DFT results

r2SCAN+rVV10//rev-vdW-DF2 gives the reaction Ni(CH2CHCH2)(Cp)* → Ni(cyclo[CCHCHCHCH])(CH2CHCH2)* + H* on Ni/Si-terminated NiSi(111) precovered with 3.5 CH3 per nm² (slab area 1.16 × 10⁻¹⁴ cm² per cell) (remark: the same calculation in rev-vdW-DF2 missed its lab check on clean surfaces' barriers; the barrier may be far too high, as the path may not begin at the reactant's lowest pose; the layer rearranges into a higher form than its reference, and a lower one may exist; it binds differently on the clean surface) a transition-state destabilization relative to the clean surface, both energies referenced to the gas (positive = less stable) of 0.92 eV. PBE0-D4//rev-vdW-DF2 gives solid Ni(C11H25NPS)2 (C11H25NPS has SMILES CC(C)N=P([S-])(C(C)(C)C)C(C)(C)C) (crystal of discrete molecules packed in P21/c, 4 f.u. in the primitive cell) (remark: the same calculation in rev-vdW-DF2 missed its lab check on differences between like compounds) a magnitude of the static lattice energy (vibrations neglected) of 125.4 kJ mol⁻¹, a sublimation enthalpy at 298 K from the static energy with a −2RT correction of 120.4 kJ mol⁻¹ and a D4 contribution to ΔE_sub (static) of 145.7 kJ mol⁻¹. HISS predicts that the chlorine-on-oxygen substitutional defect in amorphous indium-gallium-zinc oxide (In:Ga:Zn molar ratio of 1:4:1) (average over sites, Fermi energy at the conduction band bottom, with respect to ½Cl2 and ½O2) (remark: a learned potential made the glass; not checked against measurements; some of its traps are shallow in r2SCAN, and may ionise in a larger cell) has a charged-state formation energy (q = -1) of 3.32 eV. r2SCAN+rVV10 predicts that the reaction Cl* + SiH3* → SiH3Cl (ligand's removal by a reducing agent's fragment; following SiH3Cl → SiH3* + Cl*; the grafted Si is bonded to three Cu of the surface) on pristine Cu(111) surface (slab model with a 0.88 nm² lateral cell) (remark: not checked against measurements; a lower path may exist) has a ΔE‡ of 0.96 eV and an activation energy of the reverse reaction starting from the adsorbed products of 0.34 eV. r2SCAN predicts that a pair made of an aluminum dopant on an yttrium site and an oxygen self-interstitial in cubic Y2O3 in Ia-3 (charge -2, C1 symmetry, local vibrational mode: the 2nd highest of 5, mainly a stretch of O-Al) has a mode kinetic energy fraction on O at 1.79 Å from the defect's Al of 0.61, a fraction of the mode's kinetic energy localized on the defect's Al atom of 0.27 and an angle of the mode eigenvector to a ⟨100⟩ axis at the defect's aluminum atom of 23 deg. PBEsol on HSE06 geometries predicts that a pair made of a hafnium dopant on a lanthanum site and a lanthanum vacancy in hexagonal La2O3 (charge -3, spin 1/2, about C1 symmetry, nucleus: Hf with 5 O at 1.99 to 2.13 Å, part of the defect, 4.05 Å from the atom with the most spin) (remark: not fully relaxed; probably depends on the cell's size) has a spin-up minus spin-down electron count in the atom's Voronoi cell of 0.014 electrons. LDA on r2SCAN+rVV10 geometries gives a short-circuited Mo(110)/HfO2(001)/Mo(110) capacitor with a polar Pca2_1 film (8 cation planes thick, bcc Mo strained to fit the film, abrupt single-domain model, polarization counted from cubic fluorite, with 1/2 O removed for each outermost cation at its top interface, polarized toward the top interface) (remark: the same calculation in HSE06 missed its lab check) an electron barrier height for polarization directed away from the interface of 1.42 eV, an n-type Schottky barrier with polarisation pointing towards the interface of 0.76 eV, a hole barrier Φ_h at the interface with negative bound polarization charge of 2.85 eV and a p-type SBH (polarization into the interface) of 3.50 eV. r2SCAN ΔSCF on r2SCAN+rVV10 geometries predicts that a surface Co atom (bonded to 7 Si, and to Cl of the adsorbate; 0.5 Å below the adsorbate-free surface's top heavy atom) beside reacted GaCl3 (split into Cl2Ga (on Co and Si) and Cl (on Co and Si)) on adsorbate-free CoSi2(111) cut to expose an intact Si-Co-Si sandwich layer (areal coverage of 0.91 per square nanometer) (remark: its lab check passed, but had no case like this; other products may be lower) has an E_B(Co 2p3/2) − E_B(substrate Co 2p3/2) of -0.22 eV, an initial-state Co 2p3/2 chemical shift referenced to the substrate signal of -0.06 eV and a Co 2p3/2 XPS shift due to final-state effects, measured from the substrate's own peak of -0.16 eV.